Calculated properties

MgP2TiS6 (C2) / DFT (r2SCAN) (remark: not the ground state) / magnetic moment per atom 0.20 Bohr magnetons per atom
(100) orthorhombic NiGe surface, 10.7 Å thick layer / DFT (LDA) (remark: doubtful: it includes the strain energy of another functional's geometry) / surface energy per unit area 2.28 J m⁻²
HfPtS2Se2 (#6), two-dimensional (2D) nanosheet, 2-layer / DFT (LDA) (remark: doubtful: the gap is so narrow that the bands may be inverted) / CBM effective mass 0.45 m0
CSi3 (#10) / DFT (PBEsol) / theoretical band gap 0.00 eV
Bi4AsTe4Cl (C2/m) / PBE+D3(BJ) / theoretical band gap 0.00 eV
ZrAsBr (#156), two-dimensional (2D) nanosheet, 2-layer / DFT (LDA) / CBM effective mass 1.27 m0
(0001) ScHf3 surface (#194), 7.6 Å thick layer / DFT (PBE) / electronic density of states near the Fermi level (within about 0.2 eV) 1.891 states/eV per atom
(11-20) CoAl2 surface (#164), 4.1 Å thick layer / BLYP / magnetic moment per atom 0.30 Bohr magnetons per atom
(11-20) ordered Hg0.5Zn0.5Se surface (#156), 4.1 Å thick layer / PET-OMAD-S (machine-learned potential) / surface energy per unit area 0.19 J m⁻²
WCSe (#31) / PBE+D3(BJ) / volume per atom 15.1 Å^3/atom
CoRu, (001) thin film, slab thickness of about 12 Å / DFT (PBEsol) / electronic density of states near the Fermi level (within about 0.2 eV) 1.432 states/eV per atom / spin polarization ratio near the Fermi energy -0.73 % / maximum spin magnetic moment on a single atom 1.274 Bohr magnetons
rhombohedral SbI3 (#148), two-dimensional (2D) nanosheet, layer number N = 1 / r2SCAN+D3(BJ) / mean nearest-neighbour distance 3.033 Å / out-of-plane distance between the outermost atoms 3.559 Å / lattice parameter along the a axis 7.466 Å
PbSi2C3 (#44) / hybrid DFT (HSE06) / theoretical min. direct gap 1.538 eV
HfN (P63/mmc), (10-10) surface, 10.8 Å film / DFT (PBEsol) / electronic density of states near the Fermi level (within about 0.2 eV) 0.377 states/eV per atom
K4Se3S3 (P1) / DFT (PBEsol) / polycrystalline transverse sound velocity 1.859 km s⁻¹ / θD from elastic constants 202.1 K
(110) InSb-I surface, 9.4 Å thick layer / PW91 / valence band maximum below the vacuum level 4.46 eV [experiment: ionisation energy 4.77 eV (single crystal, (110) face, photoelectric threshold)]